CaTi$_{4}$S$_{8}$ in R-3m, no. 166 | DFT-r2SCAN | ρλ figure of merit along the worst transport axis: 256 ×10⁻¹⁶ Ω m² | current spin polarization: 13 %
C$_{9}$H$_{11}$NO$_{3}$S in P2$_{1}$/m, no. 11 | r2SCAN+rVV10 | cell volume per atom: 9.8 Å³ per atom
Sn5O2(PO4)2 in P-1 | DFT-r2SCAN | n(Sn 5s) per atom summed over filled states: 1.6 | mean energy of the filled tin 5s states measured from the valence band edge: -3.91 eV | n(Sn 5p) per atom summed over filled states: 1.2 | mean energy of the filled tin 5p states measured from the valence band edge: -3.17 eV | n(P 3p) per atom summed over filled states: 1.1 | mean energy of the filled phosphorus 3p states measured from the valence band edge: -6.36 eV
YNi$_{2}$Zn in P6$_{3}$/mmc, no. 194 | DFT-r2SCAN | enthalpy of formation: -0.38 eV atom⁻¹
TlPb$_{2}$InF$_{8}$ in P2/m, no. 10 | DFT-r2SCAN | calculated direct band gap with SOC: 3.53 eV
BiSeI in P21/m | r2SCAN+rVV10 | m$_{h}$* at 13° from [101]: 1.1 m_0 | effective mass of holes in the b direction: 1.8 m_0 | m$_{h}$* at 19° from [10−1]: 2.2 m_0
ZrSeS in Pmn2$_{1}$, no. 31 | r2SCAN+rVV10 shifted to the HSE06 gap | calculated absorption onset energy minus bandgap: 0.60 eV | direct absorption edge (α = 10 μm⁻¹): 2.17 eV | direct-transition absorption coefficient α(589 nm): 6.1 per μm | ideal solar cell efficiency for a 0.5 μm thick absorber with direct absorption only: 16.9 %
Rb$_{4}$VS$_{4}$ in P4$_{2}$/nmc, no. 137 | r2SCAN+rVV10 | net magnetization: 0.041 T